Simulation summary

At the DFT-PBEsol level, Al3PAs2 (I-4m2) (-0.8% biaxial strain in the (110) plane) shows a strain energy of 1.051 meV per atom and an average in-plane stress (σ_xx + σ_yy)/2 (tensile > 0) of -0.928 GPa.